Computed values

Compound  System  Method  Remark  Passivation reaction energy (negative if exothermic) exchanging atoms with α-rhombohedral B and Si (Fermi level at mid-gap of 4H-SiC) [eV]
Si dangling bond (backed by three C) with the Si replaced by B, near the interface of Al2O3 on 4H-SiC(0001)  in the 4H-SiC, 0.9 Å away from interface 1 with Al2O3, Si face (0001)  HISS  one site in one model; not checked against measurements  -0.16